formula	symmetry	case	method	remark	result
kotulskite (palladium monotelluride)	P6₃/mmc, No. 194	biaxially strained by +0.75% in the (0001) plane	PET-MAD-S 1.6 (machine-learned potential)	-	E(ε) − E(0) 1.036 meV/atom; mean in-plane normal stress in the tension-positive convention 1.022 GPa
BGaP₂	P3m1, No. 156	biaxially strained by +1.2% in the (0001) plane	PET-OMat-S (machine-learned potential)	-	E(ε) − E(0) 3.093 meV/atom; mean in-plane normal stress in the tension-positive convention 2.512 GPa
zinc-blende boron phosphide	-	uniaxially strained by -0.5% along [111]	DFT-PBEsol	-	E(ε) − E(0) 0.466 meV/atom; stress along the uniaxial loading direction (positive for tension) -2.077 GPa
body-centered cubic molybdenum	-	shear strain of +1.5% between the [001] and [110] directions	spline MEAM (force field)	-	E(ε) − E(0) 1.071 meV/atom; σ_shear 1.444 GPa
hcp Ag	P63/mmc	-0.5% biaxial strain in the (0001) plane	EAM (force field)	-	E(ε) − E(0) 0.540 meV/atom; mean in-plane normal stress in the tension-positive convention -1.028 GPa
griceite (lithium fluoride)	-	uniaxially strained by +3% along [001]	DFT-PBEsol	-	E(ε) − E(0) 1.726 meV/atom; stress along the uniaxial loading direction (positive for tension) 2.745 GPa
wurtzite zinc(II) oxide	P6₃mc, No. 186	biaxially strained by -1.5% in the (0001) plane	PET-OMAD-S (machine-learned potential)	-	E(ε) − E(0) 3.480 meV/atom; mean in-plane normal stress in the tension-positive convention -3.164 GPa
fcc platinum	-	shear strain of +3.6% between the [110] and [001] directions	MEAM (force field)	-	E(ε) − E(0) 4.731 meV/atom; σ_shear 2.804 GPa
white tin (tin)	-	biaxially strained by +0.8% in the (001) plane	DFT-PBEsol	doubtful	E(ε) − E(0) 0.893 meV/atom
SSeZn₂	P4̄m2, No. 115	biaxially strained by -2% in the (001) plane	PET-OMAD-S+D3(BJ) (machine-learned potential)	-	E(ε) − E(0) 4.316 meV/atom; mean in-plane normal stress in the tension-positive convention -1.754 GPa
2H-SnS2	P-3m1	-1.5% biaxial strain in the (0001) plane	PET-OMAD-S+D3(BJ) (machine-learned potential)	-	E(ε) − E(0) 4.236 meV/atom; mean in-plane normal stress in the tension-positive convention -2.219 GPa
Sc3AlN4	I4/mmm	-0.5% biaxial strain in the (001) plane	MACE-MPA-0 (machine-learned potential)	-	E(ε) − E(0) 0.711 meV/atom; mean in-plane normal stress in the tension-positive convention -2.140 GPa
rock-salt PbSe	Fm-3m	+2.25% biaxial strain in the (001) plane, other dimensions held	GFN1-xTB (tight binding)	-	E(ε) − E(0) 22.28 meV/atom; mean in-plane normal stress in the tension-positive convention 5.766 GPa
zinc-blende gallium(III) phosphide	-	biaxially strained by -0.75% in the (001) plane	PET-OMAD-S (machine-learned potential)	-	E(ε) − E(0) 0.916 meV/atom; mean in-plane normal stress in the tension-positive convention -0.953 GPa
GeSi₂Sn	Fmm2, No. 42	under uniaxial strain of -1.5% in the [010] direction, other dimensions fixed	DFT-PBE	-	E(ε) − E(0) 1.654 meV/atom; stress along the uniaxial loading direction (positive for tension) -1.355 GPa
GeSi	P6̄m2, No. 187	biaxially strained by +2.4% in the (0001) plane	DFT-r2SCAN	-	E(ε) − E(0) 15.39 meV/atom; mean in-plane normal stress in the tension-positive convention 4.729 GPa
α-quartz silicon dioxide	P3₁21, No. 152	biaxially strained by +1% in the (0001) plane	DFT-PBE	-	E(ε) − E(0) 0.545 meV/atom; mean in-plane normal stress in the tension-positive convention 0.793 GPa
Ge2SiC	P-4m2	+3% biaxial strain in the (001) plane	PET-OMat-S (machine-learned potential)	-	E(ε) − E(0) 16.15 meV/atom; mean in-plane normal stress in the tension-positive convention 5.178 GPa
AlAs₂Ga	P3m1, No. 156	uniaxially strained by +3.6% along [0001]	PET-OMAD-S (machine-learned potential)	-	E(ε) − E(0) 11.54 meV/atom; stress along the uniaxial loading direction (positive for tension) 4.388 GPa
GaBNP	P3m1	+1.5% biaxial strain in the (0001) plane	CHGNet 0.3.0 (machine-learned potential)	-	E(ε) − E(0) 3.539 meV/atom; mean in-plane normal stress in the tension-positive convention 2.998 GPa
body-centered cubic sodium	-	shear strain of +2.25% between the [110] and [001] directions	MACE-MPA-0 (machine-learned potential)	-	E(ε) − E(0) 0.350 meV/atom; σ_shear 0.136 GPa
1T-SSeSn	-	biaxially strained by +1% in the (0001) plane	DFT (LDA)	-	E(ε) − E(0) 1.633 meV/atom; mean in-plane normal stress in the tension-positive convention 1.109 GPa
calcium magnesium nitride (CaMg₂N₂)	P3̄m1, No. 164	biaxially strained by -2.4% in the (0001) plane	DFT (LDA)	-	E(ε) − E(0) 13.42 meV/atom; mean in-plane normal stress in the tension-positive convention -7.268 GPa
fcc iridium	-	shear strain of +6.75% between the [001] and [110] directions	MEAM (force field)	-	E(ε) − E(0) 54.45 meV/atom; σ_shear 18.21 GPa